Computed values

C8H24InPSi2 (space group P-1, #2) by r²SCAN+rVV10 => mean Bader basin volume (In) 21.3 Å³, mean Bader basin volume (Si) 5.3 Å³, mean Bader basin volume (C) 14.2 Å³, mean Bader basin volume (P) 30.9 Å³, mean Bader basin volume (H) 7.2 Å³
C3H3CuN2 (space group P2_1/c, #14) by r²SCAN+rVV10 => mean Bader basin volume (Cu) 12.8 Å³, mean Bader basin volume (C) 11.0 Å³, mean Bader basin volume (N) 20.1 Å³, mean Bader basin volume (H) 6.2 Å³
InOF (space group P4_12_12, #92) by DFT (r2SCAN) => mean Bader basin volume (In) 12.1 Å³, mean Bader basin volume (O) 15.1 Å³, mean Bader basin volume (F) 13.9 Å³
NiSnP (space group P2_1/c, #14) by DFT (r2SCAN) => mean Bader basin volume (Ni) 12.4 Å³, mean Bader basin volume (Sn) 19.7 Å³, mean Bader basin volume (P) 18.2 Å³
Mg4MnB10 (space group P6/mmm, #191) by DFT (r2SCAN) => mean Bader basin volume (Mg) 4.9 Å³, mean Bader basin volume (Mn) 8.8 Å³, mean Bader basin volume (B) 11.0 Å³
Ba3SnS5 (space group I4/mcm) by r²SCAN+rVV10 => mean Bader basin volume (Ba) 26.5 Å³, mean Bader basin volume (Sn) 17.0 Å³, mean Bader basin volume (S) 31.6 Å³
Sr2CuAsP (space group Pmmn, #59) by r²SCAN+rVV10 => mean Bader basin volume (Sr) 19.6 Å³, mean Bader basin volume (Cu) 16.5 Å³, mean Bader basin volume (As) 38.5 Å³, mean Bader basin volume (P) 31.0 Å³
Ta3MoGa2C2 (space group P3m1) by DFT (r2SCAN) => mean Bader basin volume (Ta) 13.7 Å³, mean Bader basin volume (Mo) 13.9 Å³, mean Bader basin volume (Ga) 17.9 Å³, mean Bader basin volume (C) 10.5 Å³